First-principles data

According to BEEF-vdW, Cd substituting for In (next to 3 Cu, 3 In and 8 Ni) in Ni5Cu3In4 (P3m1) (1 in 12) (remark: doubtful: it includes the strain energy of another functional's geometry) has a substitution energy E_sub of 0.31 eV.